Computed values

trigonal Sn3Ge2Si3 (P3m1, no. 156), external pressure of 0.5 GPa by r2SCAN => density of states within about 0.2 eV of the Fermi level 0.147 states/eV per atom
KNaCdSn (F-43m) by optB88-vdW => density of states within about 0.2 eV of the Fermi level 0.162 states/eV per atom, mean Fermi velocity 5.359 10⁵ m/s